Calculated properties

SevenNet-0 (machine-learned potential) predicts that an isolated sheet of nickel tin bromide NiSnBr6 in R3, no. 146 (thickness 1 layer) (remark: doubtful: it includes the strain energy of another functional's geometry) has a formation energy per atom of -0.7 eV per atom.
PBEsol predicts that a (11-20)-oriented Al3As2Sb surface in P3m1, no. 156 (4.1 Å thick) has an average distance from each atom to its closest neighbor of 2.444 Å, a separation of the film's two opposite outermost atomic planes of 2.977 Å and a shortest interatomic distance of 2.402 Å.